Calculated properties

a free-standing (001) slab of tetragonal (P42/nmc) ZrO2 with 6 cation layers (indexed with a = 3.6 Å, b = 3.6 Å, c = 5.2 Å, 1 × (O → NH) per 26 Å² on each surface) was studied in r2SCAN+rVV10 (remark: not checked against measurements), where its γ_surf (mean of both faces, relative to the crystal and free NH3 and H2O at 0 K) equals 2.32 J m⁻², its relative energy ΔE with the bulk m-phase (P21/c) and isolated NH3 and H2O at 0 K as reference states equals 684.1 meV per cation, its energy of the parent bulk crystal relative to the bulk monoclinic (P21/c) phase equals 60.9 meV per cation and its surface functionalization energy per O replaced by NH (from the bare film, reactant NH3, byproduct H2O, negative if downhill) equals 1.080 eV. a free-standing (110) slab of tetragonal (P42/nmc) Hf0.5Zr0.5O2 with 6 cation layers (indices in the a, b, c = 3.6, 3.6, 5.2 Å setting, Hf/Zr alternating plane by plane, after adsorption of 2 HCl per side per 26 Å² cell) was studied in r2SCAN+rVV10 (remark: not checked against measurements; it may have no barrier to the lower form; only metastable), where its γ_surf (mean of both faces, relative to the crystal and free HCl at 0 K) equals -0.01 J m⁻², its relative energy ΔE taking the bulk m-phase (P21/c) and isolated HCl at 0 K as zero equals 92.4 meV per cation, its E_ads per HCl on the clean slab (negative if exothermic) equals -1.802 eV and its energy relative to the most stable structure found for this film equals 88 meV per cation. an m-HfO2 (110) slab in vacuum (P21/c, 6 cation layers) (unpassivated) was studied in r2SCAN on r2SCAN+rVV10 geometries (remark: not checked against measurements), where its γ_surf (mean of both faces) equals 1.65 J m⁻², its relative energy with the bulk monoclinic (P21/c) phase set to zero equals 650.7 meV per cation and its size of the vacuum-level shift from one face to the other equals 0.00 eV.